Crystal  Space group  System  Functional  Mean density of states in a window of roughly ±0.2 eV centred on EF [states/eV per atom]
ZrTiSi4  F222  (110) surface, 4.3 Å film  DFT (PBE)  0.464